DFT results

Task: estimate the transition-state theory on r2SCAN+rVV10 (no better than guessing on published processes) result for the initial uptake of isopropoxodimethylaluminium after the inhibitor acetic acid (100 Pa; a full layer wherever it stays) on pristine W(110) compared to a-SiO$_{2}$ with a surface OH density of 4.1 per nm² (precursor pressure of 10 Pa) (remark: this method missed its lab check on sticking probabilities; first steps on ideal surfaces, not a film's selectivity; one patch of a glass that a learned potential made; the limits are for a further step that takes 1 s or no time; the reference surface relaxed to a lower form; the slab has a lower form; this approach missed its lab check on selectivity; uptake on SiO2 may be too low; uptake on W(110) is rough).
Answer: lower estimate of log10 of the relative uptake rate, W(110) vs. SiO$_{2}$, at T = 150 °C -22.7, lower estimate of log10 of the relative uptake rate, W(110) vs. SiO$_{2}$, at T = 250 °C -19.0, upper bound on log10 of the uptake-rate ratio, W(110) to SiO$_{2}$, at 150 °C 2.1 and upper bound on log10 of the uptake-rate ratio, W(110) to SiO$_{2}$, at 250 °C -7.8